First-principles data

Within r²SCAN, GaIrNb (#189) is found to have an elastic modulus c11 of 395 GPa, an elastic modulus c12 of 191 GPa, an elastic modulus c13 of 134 GPa, an elastic modulus c33 of 358 GPa and an elastic modulus c44 of 96.4 GPa.